crystal	system	functional	result
gaseous ReCl4⁻	quintet, anion of: rhenium tetrachloride	ωB97X-D3(BJ)	Re-Cl distance (center to ligand) 2.337 Å; smallest Cl-Re-Cl angle 90 degrees; largest Cl-Re-Cl angle 173 degrees
gas-phase ReCl5 + AlH3 ligand-exchange product complex before dissociation into ReHCl4 and AlH2Cl	triplet spin state	ωB97X-D3(BJ)	Re-Cl distance (bond that the reaction breaks) 4.14 Å; Re-Cl Mayer bond order (bond that the reaction breaks) 0.00; Al-H distance (bond that the reaction breaks) 2.77 Å; Al-H Mayer bond order (bond that the reaction breaks) 0.00; Re-H distance (bond that the reaction forms) 1.63 Å; Re-H Mayer bond order (bond that the reaction forms) 0.89
gaseous ReCl⁺	sextet, cation of: rhenium monochloride	ωB97X-D3(BJ)	Re-Cl distance 2.167 Å